Calculated properties

According to r2SCAN+rVV10, a t-ZrO<sub>2</sub> (100) slab in vacuum (P42/nmc, 8 cation layers) (indexed in a 3.6 × 3.6 × 5.2 Å basis, double-sided H<sub>2</sub>O adsorption, 3 per side per 37 Å² cell) (remark: not checked against measurements) has a surface stress along the cell's 5.20 Å edge (positive if tensile) of -0.52 N/m, a surface stress perpendicular to the cell's 5.20 Å edge (positive if tensile) of 3.08 N/m and a magnitude of the shear surface stress along the cell's 5.20 Å edge of 0.51 N/m.